Calculated properties

HSE06 run on Pb₂RaF₆ (P3̄m1) finished: net magnetization = 0.00 μB/atom
r2SCAN run on potassium enneahydridorhenate (K₂ReH₉) (P6̄2m) finished: net magnetization = 0.00 μB/atom
HSE06 run on CaLi₄P₂ (R3̄m) finished: net magnetization = 0.00 μB/atom
r2SCAN run on SnAu₃Na₂ (R3̄m) finished: net magnetization = 0.00 μB/atom
r2SCAN run on AlTi₅Sb₂ (I4/mcm) finished: net magnetization = 0.00 μB/atom
PBEsol run on Nb₃TiNa₅O₁₂ (P3) finished: net magnetization = 0.00 μB/atom
r2SCAN run on IrTcHf₂ (P4/mmm) finished: net magnetization = 0.00 μB/atom
PBEsol run on GeSiO₄ (I4̄) finished: net magnetization = 0.00 μB/atom
r²SCAN+rVV10 run on TaTlCl₆ (P1̄) finished: net magnetization = 0.00 μB/atom
r2SCAN run on ScLa₃ (Pm3̄m) finished: net magnetization = 0.00 μB/atom
r2SCAN run on cubic K2SiF6 (Fm-3m) finished: net magnetization = 0.00 μB/atom
r2SCAN run on Sn₇Ir₃ (Im3̄m) finished: net magnetization = 0.00 μB/atom
r2SCAN run on LaSbS (P4/nmm) finished: net magnetization = 0.00 μB/atom
r2SCAN run on AlCdSbTe (Pmm2) finished: net magnetization = 0.00 μB/atom
r²SCAN+rVV10 run on Li3HgSe (P4/nmm) finished: net magnetization = 0.00 μB/atom
r²SCAN+rVV10 run on HfRb₂I₆ (P4/mnc) finished: net magnetization = 0.00 μB/atom
r2SCAN run on Zn₄CsP₃ (P4/mmm) finished: net magnetization = 0.00 μB/atom
HSE06 run on SnHgLi₂Se₄ (I4̄2m) finished: net magnetization = 0.00 μB/atom
r2SCAN run on HgSrS₂ (R3̄m) finished: net magnetization = 0.00 μB/atom
r²SCAN+rVV10 run on SrNb2WSe6 (P-62m) finished: net magnetization = 0.00 μB/atom
r2SCAN run on PtPdNa₂H₆ (Fm3̄m) finished: net magnetization = 0.00 μB/atom
r2SCAN run on NbAcO₄ (I4₁/a) finished: net magnetization = 0.00 μB/atom
r²SCAN+rVV10 run on dicalcium plumbide (Ca₂Pb) (P6₃/mmc) finished: net magnetization = 0.00 μB/atom
r2SCAN run on Cu₂MgGe (Fm3̄m) finished: net magnetization = 0.00 μB/atom